DFT results

LiNi₂F₅ (space group I4₁/amd) / DFT-r2SCAN / largest atomic moment 1.71 μB / magnetisation 0.00 T / lead of parallel spins over the best other order -6 meV per magnetic atom
potassium tetratungstate (K₂W₄O₁₃) (space group P1̄) / r²SCAN+rVV10 / volume 14.5 Å³ per atom
Gd4N2S3 (space group C2/m) / DFT-r2SCAN / net magnetic moment 0.00 μB per atom
CrHfF6 (space group I4/mmm) / DFT-HSE06 / calculated least direct gap 3.98 eV